Computed values

The etch step (*O)3Si(OSi(CH3)3) + HF(g) + HF(g) → (*O)2SiF(OSi(CH3)3) + *OH + HF(g) (HF breaking the Si-O back bond, with a second HF as the proton's relay) on silylated a-SiO2 (OSiMe3: 2.1 nm⁻², OH: 2.1 nm⁻²) (Si center with Si-O distances of 1.60, 1.60, 1.66 and 1.66 Å before reaction, 1.66 Å bond cleaved, 1.45 nm² simulation cell) was studied in r²SCAN+rVV10 (remark: one patch of a glass that a learned potential made; one site of one small amorphous model; the reference surface relaxed to a lower form), where its highest occupied level of the slab (before the step, relative to vacuum) equals -6.96 eV, its lowest unoccupied level of the slab (before the step, relative to vacuum) equals -1.28 eV, its change in the cell's outward dipole (at the transition state, from the surface before the step) equals -0.13 e Å and its Hirshfeld charge of the reacting Si atom (at the transition state) equals 0.58 e.